DFT results

According to r2SCAN, Co_Hf⁰ in YHfCo4 (space group F-43m) (24 atoms per supercell) has a mean outward relaxation of the nearest neighbours around the defect of -0.033 angstrom and a maximum host-atom displacement of 0.187 angstrom.

At the r2SCAN level, the (0001) surface of Fe3Co4Ge2 (space group P-3m1) (14.8 Å film) shows a calculated E_gap of 0.00 eV.

At the HSE06 level, V substituting for Ta in TaReSi (space group P31m) (1 in 9) shows a near-Fermi-level density of states (DOS, window half-width ≈ 0.4 eV) of 0.427 states/eV per atom.

According to r2SCAN, O_i⁰ in SrSnO3 (space group C222_1) (40-atom supercell, referenced to the pure elements) has an E_form of 0.19 eV.

According to HSE06, a film with its surfaces parallel to the (001) planes of TiIn (~10 Å slab cut parallel to {10-10} of the hexagonal parent structure, with Ga occupying the outermost In sites) has a calculated E_gap of 0.00 eV.

At the r2SCAN level, V_Mg⁰ (14-fold site) in Mg4Pd3Au (space group R-3m) (32 atoms per supercell) shows a near-Fermi-level density of states (DOS, window half-width ≈ 0.4 eV) of 0.334 states/eV per atom.

At the LDA level, the (101) surface of YZr4Ru5 (space group P4/mmm) (9.6 Å film) shows a near-Fermi-level density of states (DOS, window half-width ≈ 0.2 eV) of 0.429 states/eV per atom.

At the r2SCAN+SOC level, V_Ti⁰ (site 3 of 3) in TaTi5C4Si2 (space group P-3m1) (48 atoms per supercell) shows a near-Fermi-level density of states (DOS, window half-width ≈ 0.4 eV) of 0.333 states/eV per atom.